rhombohedral AsP in #166, T = 600 K
functional: r²SCAN+rVV10
median phonon MFP for thermal transport: 24 nm
median group velocity of heat-carrying phonons: 2.6 km/s
median lifetime of heat-carrying phonons: 7.6 ps

CaZrSi2O7 in C2, electrons
functional: HSE06 + spin-orbit coupling
Seebeck coefficient at 600 K and a carrier concentration of 1e+18 cm⁻³: -756 μV/K
Seebeck coefficient at 600 K and a carrier concentration of 1e+19 cm⁻³: -558 μV/K
Seebeck coefficient at 600 K and a carrier concentration of 1e+20 cm⁻³: -360 μV/K
Seebeck coefficient at 600 K and a carrier concentration of 1e+21 cm⁻³: -172 μV/K

trigonal ordered ZnTe0.5Se0.5 in #156
functional: r²SCAN + spin-orbit coupling
remark: The undoped crystal's own electrons and holes change the coefficient by 10 μV/K or more up to 10¹⁸ per cm³ at 900 K, and the second set's often at heavier doping and lower temperature too. Those values hang on the gap, and on giving electrons and holes the same relaxation time. r2SCAN usually makes a gap too narrow. HSE06 gives these bands a gap of 1.21 eV
intrinsic carrier concentration at 600 K: 5.7e+15 cm⁻³
intrinsic carrier concentration at 900 K: 1.4e+17 cm⁻³

stannite copper magnesium tin selenide, negative charge carriers (e⁻)
functional: HSE06 + spin-orbit coupling
maximum power factor per unit relaxation time (PF/τ) at 300 K: 1.9 ×10¹⁰ W/(m K² s)
maximum power factor per unit relaxation time (PF/τ) at 600 K: 7.7 ×10¹⁰ W/(m K² s)
maximum power factor per unit relaxation time (PF/τ) at 900 K: 16 ×10¹⁰ W/(m K² s)

tetragonal Sc3GeN in #127
functional: DFT (r2SCAN)
mean phonon frequency ⟨ω⟩ for Sc atoms: 217 cm-1
mean phonon frequency ⟨ω⟩ for Ge atoms: 140 cm-1
mean phonon frequency ⟨ω⟩ for N atoms: 456 cm-1

monoclinic Ba2Yb(BO3)2Cl in #11, T = 300 K
functional: DFT (r2SCAN)
κ_lat (a axis): 1.8 W/(m K)
b-axis lattice thermal conductivity: 1.9 W/(m K)
c-axis phonon thermal conductivity kph: 1.3 W/(m K)

MgGeSb2 in I-42d, at 600 K
functional: r²SCAN+rVV10
frequency at 50% cumulative lattice thermal conductivity: 29 cm-1
frequency at 90% cumulative lattice thermal conductivity: 70 cm-1

1T-zirconium ditelluride in #164, T = 600 K
functional: r²SCAN+rVV10
remark: metallic, and in good metals electrons carry most of the heat; by PBEsol + spin-orbit coupling, their part is 13 W/(m K) at 300 K; the lattice part leaves out scattering by electrons, so may be too high
κ_lat (a axis): 4.3 W/(m K)
b-axis lattice thermal conductivity: 4.3 W/(m K)
c-axis phonon thermal conductivity kph: 0.78 W/(m K)

monoclinic Ag4ScF7 (silver scandium fluoride) in #12
functional: DFT (r2SCAN)
remark: has imaginary modes; without LO-TO splitting
highest phonon wavenumber at q = 0 (without LO–TO splitting): 532 cm-1

tetragonal BeCdSn2As4 (beryllium cadmium tin arsenide) in #121
functional: r²SCAN+rVV10
phonon contribution to the Helmholtz free energy (T = 50 K): 35 meV per atom
phonon contribution to the Helmholtz free energy (T = 100 K): 30 meV per atom
phonon contribution to the Helmholtz free energy (T = 200 K): 10 meV per atom
phonon contribution to the Helmholtz free energy (T = 298 K): -20 meV per atom
phonon contribution to the Helmholtz free energy (T = 600 K): -155 meV per atom
phonon contribution to the Helmholtz free energy (T = 1000 K): -393 meV per atom

orthorhombic BaYAuTe3 (barium yttrium gold telluride) in #63
functional: r²SCAN+rVV10
remark: has imaginary modes
phonon ω_min (imaginary modes negative): -21 cm-1
frequency of the highest phonon mode: 180 cm-1
ωLO,max at Γ: 180 cm-1

CdZnSi2As4 in I-4, holes
functional: r²SCAN + spin-orbit coupling
Seebeck coefficient at 600 K and a carrier concentration of 1e+18 cm⁻³: 587 μV/K
Seebeck coefficient at 600 K and a carrier concentration of 1e+19 cm⁻³: 392 μV/K
Seebeck coefficient at 600 K and a carrier concentration of 1e+20 cm⁻³: 218 μV/K
Seebeck coefficient at 600 K and a carrier concentration of 1e+21 cm⁻³: 97 μV/K

monoclinic vanadium pentoxide (V2O5) in #9
functional: DFT (r2SCAN)
remark: signs depend on the cell's orientation
piezoelectric constant d11: -7.0 pC/N
piezoelectric constant d12: 4.3 pC/N
piezoelectric constant d13: -4.8 pC/N
piezoelectric constant d15: -15.0 pC/N
piezoelectric constant d24: -3.9 pC/N
piezoelectric constant d26: -5.5 pC/N

gadolinium orthoferrite (GdFeO3)
functional: r²SCAN+U
phonon contribution to the Helmholtz free energy (T = 50 K): 59 meV per atom
phonon contribution to the Helmholtz free energy (T = 100 K): 58 meV per atom
phonon contribution to the Helmholtz free energy (T = 200 K): 48 meV per atom
phonon contribution to the Helmholtz free energy (T = 298 K): 31 meV per atom
phonon contribution to the Helmholtz free energy (T = 600 K): -61 meV per atom
phonon contribution to the Helmholtz free energy (T = 1000 K): -239 meV per atom

trigonal CsHgBr3 (cesium mercury bromide) in #152, hole-type charge carriers
functional: HSE06 + spin-orbit coupling
maximum power factor per unit relaxation time (PF/τ) at 300 K: 7.8 ×10¹⁰ W/(m K² s)
maximum power factor per unit relaxation time (PF/τ) at 600 K: 9.0 ×10¹⁰ W/(m K² s)
maximum power factor per unit relaxation time (PF/τ) at 900 K: 8.7 ×10¹⁰ W/(m K² s)

monoclinic K2NaBP2 in #12
functional: r²SCAN+rVV10
mean phonon frequency ⟨ω⟩ for K atoms: 104 cm-1
mean phonon frequency ⟨ω⟩ for Na atoms: 159 cm-1
mean phonon frequency ⟨ω⟩ for B atoms: 565 cm-1
mean phonon frequency ⟨ω⟩ for P atoms: 223 cm-1